Ta4Mo (R-3m), (0001) surface, 14.1 Å film by WC -> work function 3.73 eV
CoSn₈ (#189), (10-10) face, 13.9 Å thin film by HSE -> work function 4.31 eV
Pd₂Au₈Ag, (110)-oriented film, film thickness ~8 Å, plane indexed on the ordered lattice, Hg replacing the outermost Au atoms by HSE -> work function 4.64 eV
Hf₂TaSe₆ (#148), isolated sheet, 4-layer-thick film by r2SCAN+rVV10 -> work function 5.03 eV
BaPdP (#187), (11-20) face, 8.3 Å thin film by GGA-PBEsol -> work function 3.15 eV
IrNiCuAl, (110)-oriented film, ≈8-Å-thick layer by optB86b-vdW -> work function 5.04 eV
Mg2InN, (11-20) film, about 8 Å thick (on the ordered crystal's own axes) by r²SCAN -> work function 3.84 eV
Ti₄Ni₂P₃ (#38), (010) face, 16.1 Å thin film by HSEsol (remark: doubtful: the smearing may have much effect on the result) -> work function 3.63 eV
NbPd, (101) film, about 9 Å thick ({111} on the underlying cubic axes), with Mn for the outermost Nb by SCAN+rVV10 -> work function 4.26 eV
Tb₂Ni₂Sn (#127), (100) face, 7.2 Å thin film by PBEsol+SOC -> work function 3.00 eV
Ta5Rh (P4/mmm), (110) surface, 6.9 Å film by r2SCAN+D3(BJ)-ATM -> work function 4.59 eV
MgRuNiAl (#216), (110) face, 8.4 Å thin film by r²SCAN -> work function 4.34 eV
Sc4HfN5 (Immm), (010) surface, 8.9 Å film by r2SCAN+SOC (remark: doubtful) -> work function 2.25 eV
TaNb4CN4 (I4mm), (110) surface, 8.8 Å film by HSE -> work function 3.04 eV
Nb₂PtAl₃ (#194), (10-10) face, 13.5 Å thin film by GGA-PBEsol -> work function 4.02 eV
Pd₂AuCu₃ (#123), (110) face, 6.4 Å thin film by HSE -> work function 4.98 eV